* trigonal Hf₄Al₂CN in P-3m1, #164: PET-OMat-S (machine-learned potential) elastic stiffness constant C44 99.97 GPa
* trigonal CdSb₄Te₇ in P-3m1, #164: rVV10 (remark: doubtful) elastic stiffness constant C44 16.55 GPa, Poisson's ratio from the Hill-averaged bulk and shear moduli 0.310
* tetragonal Pb₂SnNbO₆ in P4/mmm, #123: MACE-MPA-0 (machine-learned potential) elastic stiffness constant C44 47.39 GPa
* trigonal PbSiGe₂ in P3m1, #156: PET-MAD-S 1.6 (machine-learned potential) elastic stiffness constant C44 24.53 GPa